First-principles data

Compound, Symmetry, Case, expt., Method, Remark, Result
tungsten molybdenum sulfide W₃MoS₈, "P-6m2, No. 187", at 8 GPa, -, GFN1-xTB (tight binding), -, volume per atom 16 A^3/atom
barium zirconium titanium oxide Ba₂ZrTiO₆, "P4/mmm, No. 123", -1.2% uniaxial strain along [110], -, DFT-PBE, -, lattice parameter along the a axis 4.129 angstrom; lattice parameter c 8.247 angstrom; mass per unit volume 6.021 g/cc; ⟨d_NN⟩ 2.193 angstrom; shortest bond length from O to its first coordination sphere 1.965 angstrom; longest O bond length in the first coordination shell 2.159 angstrom
intermetallic Fe₃Co₄Pt, "Cmmm, No. 65", +1.2% uniaxial strain along [001], -, EAM (force field), doubtful: it relaxed to a cell whose proportions differ from the given one's by over 8%, strain energy per atom 1.091 meV/atom; tension-positive uniaxial stress 2.574 GPa
barium strontium zirconium oxide BaSrZr₂O₆, "P4/mmm, No. 123", -, -, DFT (LDA), -, computed energy gap 3.1 eV
rutile (TiO₂), -, +1% uniaxial strain along [001], "unstrained TiO2 (rutile, P42/mnm): smallest direct gap 3.2 eV", DFT-HSE06, -, computed E_g (direct) 3.370 eV
hafnium titanium oxide Hf₃TiO₈, "P2/m, No. 10", at 3 GPa, -, DFT-HSE06, -, computed energy gap 3.8 eV
AsB₃O₆, "C2, No. 5", +3% uniaxial strain along [001], -, DFT (LDA), -, strain energy per atom 4.306 meV/atom; tension-positive uniaxial stress 4.861 GPa
EuOs4Sb12, Im-3, +3% uniaxial strain along [111], "unstrained EuOs4Sb12 (filled skutterudite, Im-3): saturation moment per atom 0.353 μB (single crystal, printed per Eu)", DFT-r2SCAN, -, magnetic moment 0.3 Bohr magnetons per atom
In₄Cl₃Br, "P4/mmm, No. 123", on the lattice of Ag4Cl3Br, -, DFT-PBEsol, -, ⟨d_NN⟩ 2.909 angstrom; mean first-shell distance at the In site 3.050 angstrom
Ti₄TeS₃, "P-6m2, No. 187", -, -, DFT-PBE, -, lattice parameter along the a axis 3.358 angstrom; lattice parameter c 13.41 angstrom; mass per unit volume 5.263 g/cc; ⟨d_NN⟩ 2.524 angstrom
SrPbZrTiO₆, "I-4, No. 82", -, -, DFT (LDA), -, mass per unit volume 7.007 g/cc; ⟨d_NN⟩ 2.086 angstrom; lattice parameter along the a axis 5.585 angstrom; lattice parameter c 8.052 angstrom; Zr-site bond length averaged over the 6 nearest neighbours 2.071 angstrom
yttrium manganese niobium germanide YMn₃Nb₃Ge₆, "P6mm, No. 183", +1.6% biaxial strain in the (0001) plane, -, vdW-DF-C09, -, magnetic moment 0.5 Bohr magnetons per atom